DFT results

Ag2Ga2STe3 (C2), at 1.5 GPa by DFT-r2SCAN → lowest zone-center optical phonon frequency (negative if imaginary) 22.68 cm^-1
chalcopyrite BeSiN2 (I-42d), at 7.5 GPa by DFT-r2SCAN → lowest zone-center optical phonon frequency (negative if imaginary) 458.9 cm^-1, average lattice thermal conductivity at room temperature 213.8 W m-1 K-1, phonon thermal conductivity perpendicular to the c-axis at room temperature 201.6 W m-1 K-1, lattice thermal conductivity in the c direction at room temperature 238.4 W m-1 K-1, κ_l,avg (300 K, no isotope scattering) 225.2 W m-1 K-1
ScVO4 (P2/c) by DFT-PBEsol → lowest zone-center optical phonon frequency (negative if imaginary) 82.55 cm^-1, average high-frequency dielectric constant 6.713, mean long-wavelength refractive index 2.591
GaAl4Sb5 (I-4) by DFT-PBEsol → lowest zone-center optical phonon frequency (negative if imaginary) 71.88 cm^-1
ScInSe3 (P21/m) by PET-OMAD-S (machine-learned potential) → lowest zone-center optical phonon frequency (negative if imaginary) 31.70 cm^-1
Ga3AlPAs3 (R3m), at 2 GPa by GFN1-xTB (tight binding) → lowest zone-center optical phonon frequency (negative if imaginary) 39.53 cm^-1
In4Al2P3As3 (P3m1), at 4 GPa by PET-OMat-S (machine-learned potential) → lowest zone-center optical phonon frequency (negative if imaginary) 28.17 cm^-1
HfZr5Al3N3 (Cm) by DFT-PBEsol → lowest zone-center optical phonon frequency (negative if imaginary) 110.8 cm^-1
MgTiCu4 (Cmmm), on the lattice of MgTiAu4 by DFT-r2SCAN → lowest zone-center optical phonon frequency (negative if imaginary) 26.16 cm^-1
In4N2PAs (Pm), +2.25% shear strain between [010] and [001] by DFT-HSE06 → lowest zone-center optical phonon frequency (negative if imaginary) 44.10 cm^-1
RuAlO4 (P21/c) by CHGNet 0.3.0 (machine-learned potential) → lowest zone-center optical phonon frequency (negative if imaginary) 133.7 cm^-1
NaCuS (P4/nmm) by PET-OMAD-S (machine-learned potential) → lowest zone-center optical phonon frequency (negative if imaginary) 90.67 cm^-1
LaBiRuAlO6 (R3), at 3 GPa by DFT-r2SCAN → lowest zone-center optical phonon frequency (negative if imaginary) -873.9 cm^-1
Sr2BiSb2 (Immm) by DFT-r2SCAN → lowest zone-center optical phonon frequency (negative if imaginary) 58.24 cm^-1
Ta3Sb2 (R-3m) by DFT-HSE06 → lowest zone-center optical phonon frequency (negative if imaginary) 38.36 cm^-1
BaCaBeSb2 (Cmc21), -0.8% isotropic strain within the (100) plane by PET-OMat-S (machine-learned potential) → lowest zone-center optical phonon frequency (negative if imaginary) 52.17 cm^-1
YCoZnAl2 (I4mm) by DFT-PBEsol → lowest zone-center optical phonon frequency (negative if imaginary) 108.2 cm^-1
RhCu2Ga (P4/mmm), +2% strain applied along the [110] axis by DFT-HSE06 → lowest zone-center optical phonon frequency (negative if imaginary) 142.2 cm^-1
Cs2RbTlCl4 (I4/mmm), -2% strain applied along the [001] axis by PBEsol+D3(BJ) → lowest zone-center optical phonon frequency (negative if imaginary) -35.87 cm^-1
WCo3Al2 (P4/mmm), -0.75% isotropic strain within the (001) plane by DFT-r2SCAN → lowest zone-center optical phonon frequency (negative if imaginary) 126.1 cm^-1
MoAs2 (P-6m2) by DFT-r2SCAN → lowest zone-center optical phonon frequency (negative if imaginary) 178.6 cm^-1
SiF4 (I-43m), at 2 GPa by r2SCAN+D3(BJ) → lowest zone-center optical phonon frequency (negative if imaginary) 162.8 cm^-1
Al2B4As3Sb3 (P3m1) by DFT-r2SCAN → lowest zone-center optical phonon frequency (negative if imaginary) 53.04 cm^-1
Cd4ZnS4Se (R3m) by Stillinger-Weber (force field) → lowest zone-center optical phonon frequency (negative if imaginary) 51.88 cm^-1